With DFT-PBEsol, we obtain for K2Na2SSe (P4mm) an arithmetic mean of the Voigt and Reuss shear moduli of 13.13 GPa, a Young's modulus (Voigt–Reuss–Hill average) of 33.25 GPa, a C11 of 44.80 GPa, a C12 of 6.49 GPa and a C13 of 17.82 GPa. Calculations on MoPt$_{3}$ (I4/mmm) with DFT-PBEsol yield a formation energy of -0.30 eV per atom.